Simulation summary

With r2SCAN meta-GGA, we obtain for CaCu3Fe4O12 (space group Im-3) a net magnetic moment of 0.65 μB/atom.
Calculations on AgRhS2 (space group R-3m) with r2SCAN+rVV10 yield a net magnetic moment of 0.00 μB/atom.
With r2SCAN+rVV10, we obtain for NaMn(OH)4 (space group P-1) a net magnetic moment of 0.00 μB/atom.
Calculations on Cs2AgAuF6 (space group P4/mmm) with r2SCAN+rVV10 (remark: the magnetic order is undecided) yield a net magnetic moment of 0.00 μB/atom.
With r2SCAN meta-GGA, we obtain for Mg2CoPd5B2 (space group P4/mbm) a net magnetic moment of 0.00 μB/atom.
With r2SCAN+rVV10, we obtain for Rb7V2Cl11 (space group C2/m) a net magnetic moment of 0.00 μB/atom.
With r2SCAN+rVV10, we obtain for Eu2AgAlSn2 (space group P3m1) (remark: the magnetic order is undecided) a net magnetic moment of 2.35 μB/atom.
With r2SCAN meta-GGA, we obtain for CsCuPdF5 (space group Imma) a net magnetic moment of 0.00 μB/atom.
With r2SCAN meta-GGA, we obtain for BaCoO2 (space group Imma) a net magnetic moment of 0.00 μB/atom.
With r2SCAN meta-GGA, we obtain for LiMgPO4 (space group R3) a net magnetic moment of 0.00 μB/atom.
With r2SCAN meta-GGA, we obtain for Fe2Pd4GaSb (space group R-3m) a net magnetic moment of 0.00 μB/atom.
Calculations on Cs3Au4Tl (space group Pmmn) with r2SCAN meta-GGA yield a net magnetic moment of 0.00 μB/atom.
With r2SCAN meta-GGA, we obtain for YNi4Tl (space group F-43m) a net magnetic moment of 0.00 μB/atom.
With r2SCAN+rVV10, we obtain for Hf2OSe3 (space group P21/m) a net magnetic moment of 0.00 μB/atom.
Calculations on NaGeO(AsO4) (space group C2/c) with r2SCANh yield a net magnetic moment of 0.00 μB/atom.
With r2SCAN meta-GGA, we obtain for ScIrGa (space group Pnma) a net magnetic moment of 0.00 μB/atom.